First-principles data

## Ga2CuAgSe4 (I-4), (001) biaxial strain, ε∥ = +2%, ε⊥ = 0
DFT-PBE results
mean distance to the nearest neighbour: 2.516 Å
shortest distance from Se to its first shell of neighbours: 2.490 Å
longest distance from Se to its first shell of neighbours: 2.674 Å

## As6SSe4Te4, sheet, on the lattice of Sb6SSe4Te4
DFT-r2SCAN results
mean distance to the nearest neighbour: 2.507 Å
height between the outermost atoms: 6.702 Å
mean distance from the As site to its 6 nearest neighbours: 2.926 Å

## LuAlO3 (LuAP) (Imma), +3% shear, axes [100] and [010]
DFT-r2SCAN results
mean distance to the nearest neighbour: 1.942 Å
shortest distance from O to its first shell of neighbours: 1.868 Å
longest distance from O to its first shell of neighbours: 1.919 Å

## CrWSiN (Pmm2), at the lattice parameters of WMoSiN
DFT-PBE results
mean distance to the nearest neighbour: 2.227 Å
mean distance from the Cr site to its 2 nearest neighbours: 2.084 Å

## Ti3IrSi4 (Pm), +1.6% biaxial strain in the (001) plane, other dimensions held
DFT-r2SCAN results
mean distance to the nearest neighbour: 2.512 Å
shortest distance from Ir to its first shell of neighbours: 2.508 Å
longest distance from Ir to its first shell of neighbours: 2.702 Å

## WMo2 (C2/m), +2% biaxial strain in the (001) plane, other dimensions held
DFT-PBEsol results
mean distance to the nearest neighbour: 2.732 Å
shortest distance from W to its first shell of neighbours: 2.732 Å
longest distance from W to its first shell of neighbours: 2.775 Å

## hcp aluminum, (0001) biaxial strain, ε∥ = +1%, ε⊥ = 0
DFT-PBEsol results
mean distance to the nearest neighbour: 2.856 Å
shortest distance from Al to its first shell of neighbours: 2.856 Å
longest distance from Al to its first shell of neighbours: 2.881 Å

## CsBr (cesium bromide) (Fm-3m), at the lattice parameters of CsCl
DFT-PBEsol results
mean distance to the nearest neighbour: 3.444 Å
mean distance from the Br site to its 6 nearest neighbours: 3.444 Å

## SnGeSi2O8 (P2/m), (001) biaxial strain, ε∥ = +2.4%, ε⊥ = 0
DFT-PBE results
mean distance to the nearest neighbour: 1.874 Å
shortest distance from Ge to its first shell of neighbours: 1.940 Å
longest distance from Ge to its first shell of neighbours: 1.974 Å

## CrWTaC (P-3m1), uniaxial strain ∥ [0001]: +2.4%, transverse dimensions constant
DFT (LDA) results
mean distance to the nearest neighbour: 2.267 Å
shortest distance from Cr to its first shell of neighbours: 2.640 Å
longest distance from Cr to its first shell of neighbours: 2.974 Å

## ordered Ga0.25Al0.75N (P3m1), (0001) biaxial strain, ε∥ = -1.5%, ε⊥ = 0
DFT-PBEsol results
mean distance to the nearest neighbour: 1.882 Å
shortest distance from Al to its first shell of neighbours: 1.876 Å
longest distance from Al to its first shell of neighbours: 1.888 Å

## VWS4 (P-6m2), +4.5% shear, axes [0001] and [11-20]
PBE+D3(BJ) results
mean distance to the nearest neighbour: 2.373 Å
shortest distance from V to its first shell of neighbours: 2.342 Å
longest distance from V to its first shell of neighbours: 2.351 Å

## B2 ruthenium aluminide (Pm-3m), uniaxial strain ∥ [111]: +2%, transverse dimensions constant
DFT-PBE results
mean distance to the nearest neighbour: 2.606 Å
shortest distance from Ru to its first shell of neighbours: 2.606 Å
longest distance from Ru to its first shell of neighbours: 2.653 Å

## InCdGaO4 (R3m), at the lattice parameters of ScCdInO4
DFT-r2SCAN results
mean distance to the nearest neighbour: 2.091 Å
mean distance from the Ga site to its 5 nearest neighbours: 1.993 Å

## rock-salt indium nitride (Fm-3m), at the lattice parameters of ZrN
DFT-PBE results
mean distance to the nearest neighbour: 2.297 Å
mean distance from the In site to its 6 nearest neighbours: 2.297 Å

## ordered Sn0.75Si0.25O2 (C2/m), (001) biaxial strain, ε∥ = +1%, ε⊥ = 0
DFT-r2SCAN results
mean distance to the nearest neighbour: 1.912 Å
shortest distance from Sn to its first shell of neighbours: 2.011 Å
longest distance from Sn to its first shell of neighbours: 2.114 Å

## GaIn2Sc2N5 (Cm), +4.5% shear, axes [100] and [010]
DFT-r2SCAN results
mean distance to the nearest neighbour: 2.166 Å
shortest distance from Sc to its first shell of neighbours: 2.179 Å
longest distance from Sc to its first shell of neighbours: 2.340 Å

## LiScO2 (lithium scandate) (P4_12_12), at the lattice parameters of LiAlO2
DFT-PBEsol results
mean distance to the nearest neighbour: 1.813 Å
mean distance from the Sc site to its 4 nearest neighbours: 1.923 Å

## C15 V2Zr, (001) biaxial strain, ε∥ = -3.6%, ε⊥ = 0
DFT-r2SCAN results
mean distance to the nearest neighbour: 2.648 Å
shortest distance from Zr to its first shell of neighbours: 2.942 Å
longest distance from Zr to its first shell of neighbours: 3.101 Å

## Nb6AlSiC4 (P-6m2), +1.5% shear strain between [11-20] and [1-100]
DFT-PBEsol results
mean distance to the nearest neighbour: 2.276 Å
shortest distance from C to its first shell of neighbours: 2.158 Å
longest distance from C to its first shell of neighbours: 2.233 Å

## NbTiS4, nanosheet, at the lattice parameters of CoNbS4
DFT-PBE results
mean distance to the nearest neighbour: 2.419 Å
height between the outermost atoms: 3.141 Å
mean distance from the Ti site to its 6 nearest neighbours: 2.433 Å

## AlNi3Fe3Sb (Amm2), (001) biaxial strain, ε∥ = +1.5%, ε⊥ = 0
DFT-PBEsol results
mean distance to the nearest neighbour: 2.492 Å
shortest distance from Al to its first shell of neighbours: 2.555 Å
longest distance from Al to its first shell of neighbours: 2.639 Å

## LaNbO4 (lanthanum niobate) (P-4m2), at the lattice parameters of LuNbO4
DFT-PBEsol results
mean distance to the nearest neighbour: 2.129 Å
mean distance from the La site to its 4 nearest neighbours: 2.307 Å

## Ga2LiNaSe4 (C222_1), uniaxial strain ∥ [010]: +1.5%, transverse dimensions constant
DFT-PBEsol results
mean distance to the nearest neighbour: 2.470 Å
shortest distance from Li to its first shell of neighbours: 2.563 Å
longest distance from Li to its first shell of neighbours: 2.660 Å

## SiAl (Cmmm), on the lattice of GeAl
DFT-PBEsol results
mean distance to the nearest neighbour: 2.820 Å
mean distance from the Si site to its 10 nearest neighbours: 2.853 Å

## SnZrCa2O6 (P4/mmm), at the lattice parameters of Sr2ZrSnO6
DFT-PBEsol results
mean distance to the nearest neighbour: 2.199 Å
mean distance from the Ca site to its 12 nearest neighbours: 2.893 Å

## B4 magnesium oxide, uniaxial strain ∥ [1-100]: -2.4%, transverse dimensions constant
DFT-PBEsol results
mean distance to the nearest neighbour: 1.955 Å
shortest distance from O to its first shell of neighbours: 1.955 Å
longest distance from O to its first shell of neighbours: 1.977 Å

## ordered ReS1.5Te0.5 (P3m1), at the lattice parameters of Nb2S3Te
PBE+D3(BJ) results
mean distance to the nearest neighbour: 2.461 Å
mean distance from the Re site to its first shell of neighbours: 2.403 Å

## Ta5HfC6 (C2/m), +2.25% shear, axes [010] and [001]
DFT-PBE results
mean distance to the nearest neighbour: 2.229 Å
shortest distance from Hf to its first shell of neighbours: 2.268 Å
longest distance from Hf to its first shell of neighbours: 2.299 Å

## ZrPt2Se6 (P-3m1), +2% uniaxial strain along [1-100], other dimensions held
PBE+D3(BJ) results
mean distance to the nearest neighbour: 2.580 Å
shortest distance from Se to its first shell of neighbours: 2.519 Å
longest distance from Se to its first shell of neighbours: 2.712 Å

## GeBiSbS4, nanosheet
DFT-PBE results
mean distance to the nearest neighbour: 2.685 Å
height between the outermost atoms: 10.18 Å
lattice constant a: 3.922 Å
mean distance from the S site to its first shell of neighbours: 2.846 Å

## ordered W0.25Mo0.75Se3, nanosheet
DFT-PBEsol results
mean distance to the nearest neighbour: 2.378 Å
height between the outermost atoms: 7.755 Å
lattice constant a: 4.774 Å
lattice constant b: 9.729 Å
mean distance from the Se site to its first shell of neighbours: 2.464 Å